First-principles data

Crystal  Case  Functional  Remark  ⁹¹Zr isotropic hyperfine coupling constant [MHz]
baddeleyite (ZrO$_{2}$)  pair made of an interstitial H atom and substitutional Cl on the O site, charge +1, spin 1/2, on the O site with 3 Zr at a mean 2.09 Å, about C1 symmetry, nucleus: Zr with 7 O at 2.05 to 2.29 Å, 3.17 Å from the atom with the most spin  HSE06  hardly checked against measurements for such a metal; this charge is never the stable one; much of the isotropic part may be the PAW potential's error; the isotropic part is numerically unsure by about 3 MHz; the orbital term is left out, and may be large; the isotropic part lacks core polarization  22.9